Simulation summary

Crystal & Case & Method & Remark & Zinc-67 quadrupolar coupling C_Q [MHz] \\
\hline
a-InGaZnO₄ model prepared by cooling at 270 K/ps & Zn atom (bonded to 4 O and 1 H; to 4 O without the defect; 1.72 Å from the defect) at an O vacancy holding two H (charge +2; as one H on metal and a hydroxyl; the missing O was bonded to 3 Zn; nearest metals Zn at 1.8 Å, Zn at 2.2 Å, Zn at 2.5 Å, Zn at 3.2 Å and In at 3.7 Å) & LAK on r2SCAN geometries & such values missed their lab check; a learned potential made the glass & 12.6 \\